## bare copper(111), reaction toluidine → C7H8N* + H* (by C-H scission; toluidine = p-toluidine), 0.88 nm² surface unit cell, gas-phase pressure of 10 Pa
transition-state theory on r2SCAN+rVV10 results
remark: this method missed its lab check on sticking probabilities
Arrhenius parameter Ea for the rate constant from the adsorbed state at 250 °C: 1.12 eV
log₁₀ of the Arrhenius prefactor for the surface reaction starting from the adsorbed state, in s⁻¹, at 250 °C: 12.8
log10 k_fwd (k_fwd in s⁻¹, adsorbed reactant) at 250 °C: 2.0
base-10 logarithm of the reverse rate coefficient in s⁻¹ at 250 °C: 5.9
lg of the reactive collision probability at the surface at 250 °C: -4.0

## gaseous InH3(PMe3), name: trihydrido(trimethylphosphine)indium
ωB97M-V//ωB97X-D3(BJ) results
remark: not checked against measurements
vertical ionization energy: 9.31 eV
IP_ad (cation is a complex of weakly interacting fragments): 6.92 eV

## a-InGaZnO4 (cooling rate 270 K/ps), Ga atom (bonded to 4 O; 3.95 Å from the defect) at interstitial H (charge -1; as H on metal; nearest metals Ga at 1.7 Å, Ga at 1.8 Å, Ga at 2.5 Å, In at 2.8 Å and Ga at 3.2 Å)
LAK on r2SCAN geometries results
remark: such values missed their lab check; a learned potential made the glass; usually not the lowest form at this charge; includes a lasting rearrangement of the glass
⁷¹Ga quadrupolar coupling constant C_Q: 20.9 MHz

## O vacancy in a stack of amorphous Al2O3 sandwiched between TiN(001) electrodes, 2.0 Å from the outermost electrode layer at interface 2, site with 2 Al + 1 Ti nearest neighbours, areal density 8.6×10¹³ cm⁻²
DFT (PBEsol) results
remark: one site in one model; not checked against measurements
defect formation energy for electrons exchanged with the electrode Fermi level, with respect to O2 molecules: 5.62 eV
scavenging energy of this site's O into the electrode onto an inner N site, the displaced N moving towards or into the interface (negative if favorable): 6.79 eV
gettering energy of this site's O at pre-existing N vacancies in the electrode (negative = favorable): 1.32 eV
ΔE(O: this site → nearer interface), negative if favorable: 1.89 eV

## H-covered Ge(001)-2×1, strained by −1.5% in its plane, reaction H* + H* → H2(g) (recombinative desorption) with one atom from each of two neighbouring top atoms that aren't dimerised (GeH-H and GeH-H), 2.48 nm² cell
transition-state theory on rev-vdW-DF2//r2SCAN+rVV10 results
remark: r2SCAN+rVV10 missed its lab check on barriers; a lower path may exist
log10(k/s⁻¹) at 300 °C: -0.6
log10(k/s⁻¹) at 400 °C: 1.8
log10(k/s⁻¹) at 500 °C: 3.6

## amorphous In-Ga-Zn-O (In:Ga:Zn = 5:1:6), O atom (bonded to 1 In, 1 Ga and 1 Zn; 2.94 Å from the defect) at interstitial H (charge -1; as H on metal; nearest metals Zn at 1.6 Å, In at 2.0 Å, Zn at 3.0 Å, Ga at 3.1 Å and Zn at 3.2 Å)
HSE06 on r2SCAN geometries results
remark: such values missed their lab check; a learned potential made the glass; usually not the lowest form at this charge
¹⁷O QCC (C_Q): 5.05 MHz

## an isolated pair of neutral V and As atoms, lowest electronic state found
scalar-relativistic r2SCAN results
E_HOMO at R = 0.25 Å: -5.42 eV
E_HOMO at R = 0.3 Å: -4.96 eV
E_HOMO at R = 0.35 Å: -4.80 eV
E_HOMO at R = 0.4 Å: -5.81 eV
E_HOMO at R = 0.45 Å: -5.28 eV
E_HOMO at R = 0.5 Å: -4.94 eV

## gaseous MoO2, name: molybdenum dioxide
binary-encounter-Bethe (BEB) theory on Hartree-Fock orbitals with an ωB97M-V threshold results
remark: not checked against measurements; Hartree-Fock's electronic state may differ from DFT's
total cross section for ionization by electron impact at 10 eV: 0.171 Å²
total cross section for ionization by electron impact at 12 eV: 0.460 Å²
total cross section for ionization by electron impact at 15 eV: 1.08 Å²
total cross section for ionization by electron impact at 20 eV: 2.65 Å²
total cross section for ionization by electron impact at 30 eV: 4.81 Å²
total cross section for ionization by electron impact at 50 eV: 6.67 Å²